Computed values

We ran r²SCAN on interstitial O in amorphous InGaZnO4 (cooling rate of 3 × 10¹² K/s) (at a site where it rests at charge 0 as a peroxide ion, with O bonded to Zn at 2.08 Å, Ga at 2.20 Å, Zn at 2.21 Å, and O bonded to Ga at 1.93 Å, In at 2.20 Å) (remark: a learned potential made the glass; not checked against measurements, and a related check on crystals missed; the RPA puts such levels lower in energy; one site in one model) and found that its transition level (2-/0) below Ec is 0.59 eV.